- Mg7Zn (P-6m2): GGA-PBE (remark: doubtful: it includes the strain energy of another functional's geometry) energy of mixing from Zn and Mg in the P63/mmc structure 2.390 meV/atom